the potassium copper zirconium telluride KCuZrTe₃ in P2₁/m (temperature: 300) was studied in Boltzmann equation in the hybrid HSE06, where its mean lattice thermal conductivity at 300 K by the Boltzmann equation in HSE06 equals 0.97 W/(m K), its lattice thermal conductivity in its worst direction at 300 K by the Boltzmann equation in HSE06 equals 0.35 W/(m K), its ratio of the best direction's lattice thermal conductivity to the worst's at 300 K by the Boltzmann equation in HSE06 equals 4.94, its mean width of the phonons, as a share of their frequency, at 300 K by the Boltzmann equation in HSE06 equals 3.82 % and its share of the lattice thermal conductivity that is tunnelling between modes at 300 K by the Boltzmann equation in HSE06 equals 14.73 %. the yttrium gallium oxide Y₃GaO₆ in R3̄ (temperature: 300) was studied in Boltzmann equation in the hybrid HSE06, where its mean lattice thermal conductivity at 300 K by the Boltzmann equation in HSE06 equals 8.05 W/(m K), its lattice thermal conductivity in its worst direction at 300 K by the Boltzmann equation in HSE06 equals 7.28 W/(m K), its ratio of the best direction's lattice thermal conductivity to the worst's at 300 K by the Boltzmann equation in HSE06 equals 1.16, its mean width of the phonons, as a share of their frequency, at 300 K by the Boltzmann equation in HSE06 equals 2.27 % and its share of the lattice thermal conductivity that is tunnelling between modes at 300 K by the Boltzmann equation in HSE06 equals 8.52 %. the silver magnesium indium selenide AgMg₂InSe₄ in Cm (temperature: 300) was studied in Boltzmann equation in the hybrid HSE06, where its mean lattice thermal conductivity at 300 K by the Boltzmann equation in HSE06 equals 1.74 W/(m K), its lattice thermal conductivity in its worst direction at 300 K by the Boltzmann equation in HSE06 equals 1.43 W/(m K), its ratio of the best direction's lattice thermal conductivity to the worst's at 300 K by the Boltzmann equation in HSE06 equals 1.52, its mean width of the phonons, as a share of their frequency, at 300 K by the Boltzmann equation in HSE06 equals 3.17 % and its share of the lattice thermal conductivity that is tunnelling between modes at 300 K by the Boltzmann equation in HSE06 equals 5.48 %. CaY₄Si₃O₁₃ in P6₃ (temperature: 300) was studied in Boltzmann equation in the hybrid HSE06, where its mean lattice thermal conductivity at 300 K by the Boltzmann equation in HSE06 equals 1.54 W/(m K), its lattice thermal conductivity in its worst direction at 300 K by the Boltzmann equation in HSE06 equals 1.42 W/(m K), its ratio of the best direction's lattice thermal conductivity to the worst's at 300 K by the Boltzmann equation in HSE06 equals 1.26, its mean width of the phonons, as a share of their frequency, at 300 K by the Boltzmann equation in HSE06 equals 3.74 % and its share of the lattice thermal conductivity that is tunnelling between modes at 300 K by the Boltzmann equation in HSE06 equals 47.51 %.